DFT results

- reaction Ru(EtCp)2* → Ru(cyclo[C(CHCH3)CHCHCHCH])(EtCp)* + H* on Ru(0001) precovered with 7.5 NH per nm², 1.59 nm² cell: harmonic transition-state theory on r²SCAN+rVV10//rev-vdW-DF2 (remark: the same calculation in rev-vdW-DF2 missed its lab check on clean surfaces' barriers; any barrier to entering the layer is left out; may be too fast, as any rise to the separated fragments isn't counted) log10 of the reaction probability per collision from the gas (300 °C, if the layer doesn't block it) -1.5
- CH3OH(ads) → CH3O(ads) + H(ads) on Mo(110) at a Br precoverage of 6.2 nm⁻², 1.12 nm² cell: harmonic transition-state theory on rev-vdW-DF2 (remark: this method missed its lab check on clean surfaces' barriers; any barrier to entering the layer is left out) log10 of the reaction probability per collision from the gas (300 °C, if the layer doesn't block it) 0.0